Crystal, Symmetry, System, Functional, Remark, Result, experiment
perovskite MgGeO3, Pnma, -, r2SCAN, -, me* 0.40 m_e, -
La2NBi, P4/nmm, -, PBEsol, -, mean atomic volume 26.8 Å³/atom, -
C14 Laves phase TiCr2, -, -, MS1, -, DOS within ~0.4 eV of EF 0.712 states/eV per atom, -
Ti2TaIr, P4/mmm, -, PET-MAD-S 1.6 (machine-learned potential), -, elastic-constant Debye temperature TD 314.5 K, -
Ru2Ir9Co, P4/mmm, (100) plane strained biaxially by -1%, PBEsol+DMFT, -, computed bandgap energy 0.00 eV, -
Sn3Cd3Se5Te, P4mm, -, PBEsol, -, heat of formation -0.41 eV atom⁻¹, -
WCuAl, Imma, -, MACE-MPA-0 (machine-learned potential), -, Voigt–Reuss–Hill shear modulus 94.03 GPa; modulus of elasticity (Hill average) 246.4 GPa; polycrystalline Poisson's ratio ν (Hill average) 0.310; isotropic aggregate VP 5.525 km/s; S-wave velocity of the polycrystalline material 2.899 km/s; elastic-constant Debye temperature TD 404.7 K, -
In2Bi3Sb, P-6m2, "ε_[0001] = -1.5%, uniaxial", r2SCAN, "doubtful: the k-mesh, or the interpolation on it, may be too coarse", a 5.717 Å; c lattice constant 6.407 Å; ρ 8.959 g cm⁻³; average nearest-neighbour interatomic distance 3.193 Å; shortest Bi nearest-neighbour distance 3.203 Å; first-shell Bi bond distance (max.) 3.676 Å, -
Sn3Si, I-42d, -, rMS-RPBEl, -, mean atomic volume 24.5 Å³/atom, -
TiNi5As, P4/mmm, -, SevenNet-0 (machine-learned potential), -, heat of formation -0.39 eV atom⁻¹, -
TiCoPtAl, F-43m, +1.2% uniaxial strain along [001], PET-OMat-S (machine-learned potential), -, energy relative to the unstrained structure 0.655 meV per atom; uniaxial stress (tension positive) 1.082 GPa, -
TiS2, P63/mmc, -, vdW-DF2, -, heat of formation -1.32 eV atom⁻¹, "TiS2 (hexagonal, P-3m1): formation enthalpy -407.1 kJ/mol, or -1.406 eV/atom (298 K)"
Mg2MnIBr5, Cm, FM, r2SCAN+rVV10, -, a 6.718 Å; unit cell dimension b 11.67 Å; c lattice constant 6.436 Å; ρ 4.147 g cm⁻³; average nearest-neighbour interatomic distance 2.684 Å; interaxial angle β in the conventional cell 90.11 °, -
H6VO3F3, R3m, at 6 gigapascals, r2SCAN, -, computed bandgap energy 1.11 eV, -
TaNbZn6, P4/mmm, -, r2SCAN, -, DOS within ~0.2 eV of EF 0.321 states/eV per atom, -
MgMnSn, P4/nmm, spins ferromagnetic, PBEsol, -, heat of formation -0.03 eV atom⁻¹, -
UFe5Si3, P4/mmm, -, PBEsol+SOC, doubtful, DOS within ~0.2 eV of EF 0.888 states/eV per atom; maximum local spin moment 2.295 Bohr magnetons; magnitude of the largest atomic orbital magnetic moment 1.510 Bohr magnetons, -
4H-Ag, P63/mmc, "ε_[11-20] = +2%, uniaxial", MEAM (force field), -, energy relative to the unstrained structure 1.750 meV per atom; uniaxial stress (tension positive) 1.567 GPa, -
RbScGaF7, Imma, -, r2SCAN, doubtful, hole conductivity effective mass (directional harmonic mean) 7.305 m_e, -
Sc2InGaN4, Ima2, at 7.5 gigapascals, HSE06, -, computed minimum direct band gap 3.339 eV, -
Cu3IrCd8, Pm-3m, cell parameters taken from Cu3IrIn8, r2SCAN+SOC, -, DOS within ~0.4 eV of EF 0.389 states/eV per atom, -
Y3ScAl4, Im-3m, -, TPSS, doubtful: it includes the strain energy of another functional's geometry, heat of formation -0.41 eV atom⁻¹, -
V4Pd, Fmmm, at 4 gigapascals, r2SCAN, -, first-shell V bond distance (max.) 3.077 Å; relative volume change -1.912 %, -
Sb2Se5, C2/m, -, BEEF-vdW, doubtful: it includes the strain energy of another functional's geometry, heat of formation -0.07 eV atom⁻¹, -